When neutral fluorine at an interstitial site (F_i) in lutetium ruthenium oxide Lu6RuO12 in R-3, rhombohedral (38 atoms per supercell) is calculated with HSE12s, the net μ_spin per cell is 5 μ_B and the largest local spin magnetic moment μ_spin is 2.023 μ_B.
When Co substituting for Mg in MgC2 in P42/mnm (1 in 16) is calculated with r2SCAN+rVV10, the net μ_spin per cell is 1 μ_B and the largest local spin magnetic moment μ_spin is 1.034 μ_B.
We ran r2SCAN on a selenium-for-copper substitution (Se_Cu) in chalcopyrite BCuS2 (1 out of 8) and found that its net μ_spin per cell is 1 μ_B and its largest local spin magnetic moment μ_spin is 0.320 μ_B.
When neutral manganese on the tellurium site (Mn_Te) in manganese telluride MnTe2 in Cmcm, orthorhombic (24 atoms per supercell) is calculated with HSE03, the net μ_spin per cell is 4.099 μ_B and the largest local spin magnetic moment μ_spin is 4.408 μ_B.